First-principles data

According to HSE06, Cs3GeF7 (space group P4/mbm) has a theoretical Eg of 6.92 eV.
At the HSE06 level, CuMnSbO6 (space group P42nm) shows a theoretical Eg of 1.80 eV.
At the r2SCAN level, Zr4AlC2Sb (space group P-6m2) shows a theoretical Eg of 0.00 eV.
At the r2SCAN level, Na3In(PO4)2 (space group C2/m) shows a theoretical Eg of 4.24 eV.
At the HSE06 level, BaCoRuO6 (space group P312) shows a theoretical Eg of 1.11 eV.
At the r2SCAN+rVV10 level, Ba6RhS2I3 (space group C2/m) shows a theoretical Eg of 0.00 eV.
At the HSE06 level, KNaZn2P2 (space group P-3m1) shows a theoretical Eg of 1.79 eV.
At the HSE06 level, AgCuCr4Se8 (space group F-43m) shows a theoretical Eg of 0.00 eV.